rhombohedral C3 Nb3 Zr1 [R3m], titanium dopant on a zirconium site, 1/4 substitution by rMS-RPBEl => DOS within ~0.4 eV of E_F 0.546 states/eV per atom
(11-20)-oriented trigonal Na2 O2 Sr1 surface [P-3m1], t_film = 11.2 Å by rev-vdW-DF2 (remark: doubtful: it includes the strain energy of another functional's geometry) => surface energy γ 0.95 J/m²
Fe3Ge [Pm-3m], Ni substituting for Ge, 1 in 8 by r2SCAN+rVV10 => DOS within ~0.4 eV of E_F 0.546 states/eV per atom, spin polarisation of the electronic states near the Fermi level -21.13 %, largest local magnetic moment (spin contribution) 2.683 Bohr magnetons
monoclinic Hf3 S5 Se5 Ti2 [Cm], 2D slab, 2-layer by r2SCAN+D3(BJ) => ionisation energy 5.85 eV
tetragonal B1 Ni2 [I4/mcm], tellurium dopant on a boron site, 1/8 substitution by HSE06 => DOS within ~0.4 eV of E_F 0.299 states/eV per atom
orthorhombic Al1 Co1 La1 [Pbcm] by r2SCAN-L (remark: doubtful: it includes the strain energy of another functional's geometry) => formation enthalpy -0.35 eV atom⁻¹
hexagonal Cu4 Si2 Ti3 [P-62m], neutral titanium-on-copper antisite defect (12-fold site), 27-site supercell by vdW-DF2 => DOS within ~0.4 eV of E_F 0.654 states/eV per atom
monoclinic Ca1 O5 V2 [P21/m], bismuth dopant on a calcium site, 1/4 substitution by CAM-B3LYP (remark: doubtful) => theoretical largest E_g near the Fermi energy 2.384 eV
YInGa4N6 [Cm], C substituting for N (site 3 of 4), 16.7% C by r2SCAN (remark: doubtful) => net spin magnetic moment per cell 0.996 Bohr magnetons, largest local magnetic moment (spin contribution) 0.216 Bohr magnetons
monoclinic Mg1 S4 Se2 Zn5 [Cm], neutral copper interstitial, 24-site supercell by r2SCAN => displacement d_max of the most displaced host atom 0.155 Å
(010)-oriented monoclinic Cl1 Cs2 H1 O1 surface [P21/m], t_film = 9.3 Å by PBEsol => theoretical E_g^dir 3.380 eV
monoclinic Cu1 Gd1 S2 [P21/c] by PBEsol => minimum atomic pair distance r_min 2.273 Å
wolframite InTaO4 [P2/c], lanthanum dopant on a tantalum site, 1/4 substitution by GAM => net spin magnetic moment per cell 2 Bohr magnetons, largest local magnetic moment (spin contribution) 0.329 Bohr magnetons
(001)-oriented tetragonal P2 Ru4 Y1 surface [P42/mnm], t_film = 7.5 Å by r2SCAN => work function Φ 4.22 eV
La2ZrTiSi2 [P-4m2] by WC => theoretical electronic band gap 0.00 eV
(100)-oriented tetragonal Ge2 Pt7 Zr1 surface [I4/mmm], t_film = 6.0 Å by r2SCAN+D3(BJ) => DOS within ~0.2 eV of E_F 0.479 states/eV per atom
Ti4Fe [I4/m], (101) surface, 11.0 Å film by rev-vdW-DF2 => theoretical electronic band gap 0.00 eV
monoclinic Cu2 Ga2 S3 Te1 [C2], antimony dopant on a sulfur site (site 1 of 2), 1/12 substitution by r2SCAN+rVV10 => theoretical largest E_g near the Fermi energy 0.356 eV, theoretical ε(lowest unoccupied) − ε(highest occupied) 0.000 eV
Na6AsPS8 [Pm] by LDA (remark: doubtful: it includes the strain energy of another functional's geometry) => alloy formation enthalpy from the Pmn21 parent compounds Na3AsS4 and Na3PS4 0.200 meV per atom
Sr3Mg2Au3Sn [Amm2] by WC (remark: doubtful: it includes the strain energy of another functional's geometry) => formation enthalpy -0.69 eV atom⁻¹
(010)-oriented monoclinic As1 Ga3 In2 P4 surface [Cm], t_film = 6.0 Å by LDA (remark: doubtful: it includes the strain energy of another functional's geometry) => surface energy γ 0.87 J/m²
In3PSb2 [P-3m1] by HISS => DOS within ~0.4 eV of E_F 0.385 states/eV per atom
Zr3IrN [Cmcm], neutral Zr-on-Ir antisite, 30-atom cell, from the pure elements by r2SCAN+SOC (remark: doubtful: it includes the strain energy of another functional's geometry) => ΔE_f 3.24 eV
Ta2WMoO11 [R3m], sheet, 2 layers by rVV10 => average electron effective mass 0.62 m₀